First-principles data

Ba5Zn4Al (space group P4/mmm) by r2SCAN -> elastic tensor component C11 39.9 GPa, elastic tensor component C12 14.5 GPa, elastic tensor component C13 15.6 GPa, elastic tensor component C33 39.7 GPa, elastic tensor component C44 19.4 GPa, elastic tensor component C66 19.9 GPa
La2Ag4ZnGa3 (space group P-4m2) by r2SCAN -> elastic tensor component C11 119 GPa, elastic tensor component C12 49.4 GPa, elastic tensor component C13 75.3 GPa, elastic tensor component C33 98.4 GPa, elastic tensor component C44 29.7 GPa, elastic tensor component C66 16.3 GPa
Y2Au6Al (space group P-3m1) by r2SCAN -> elastic tensor component C11 137 GPa, elastic tensor component C12 87.2 GPa, elastic tensor component C13 114 GPa, elastic tensor component C33 133 GPa, elastic tensor component C44 27.6 GPa, elastic tensor component C14 10.7 GPa
MgPt5Au2 (space group I4/mmm) by r2SCAN -> elastic tensor component C11 261 GPa, elastic tensor component C12 181 GPa, elastic tensor component C13 173 GPa, elastic tensor component C33 253 GPa, elastic tensor component C44 68.6 GPa, elastic tensor component C66 64.4 GPa